| formula | symmetry | system | functional | remark | result |
|---|---|---|---|---|---|
| Cu3CoTi4 | I4mm, No. 107 | neutral Ti vacancy (V_Ti) (site 2 of 3), 32-atom cell | DFT-PBEsol | - | DOS near E_F (about ±0.4 eV) 0.933 states/eV per atom |
| ZnBaSe2 | P42/m, No. 84 | - | DFT (r2SCAN) | - | average volume per atom 36 A^3/atom |
| yttrium selenide fluoride (YSeF) | P-6m2, No. 187 | Se-site As (As_Se), 5.56% As | hybrid DFT (HSE06) | doubtful: the cells may be in different spin or electronic states, so their differences needn't come from the stated change | calculated widest band gap in the vicinity of the Fermi level 1.508 eV |
| GaZn2LiSe4 | I-42m, No. 121 | - | hybrid DFT (HSE06) | - | ΔH_f -1.0 eV atom⁻¹ |